{"compound": "bare Mo(110)", "system": "surface Mo atom (bonded to 10 Mo, and to Cl of the adsorbate; level with the adsorbate-free surface's top heavy atom; one of 5 alike) beside the adsorbed product of the step TiCl4 → TiCl3* + Cl*, coverage 0.89 per nm²", "method": "r²SCAN on r²SCAN+rVV10 geometries", "remark": "the product may have lower forms", "ground-state QTAIM charge of Mo [e]": 0.07, "Q_Bader of Mo (final state, incl. core-hole charge) [e]": -0.35, "difference between the highest and lowest initial-state Mo 3d5/2 shifts of like atoms [eV]": 0.06}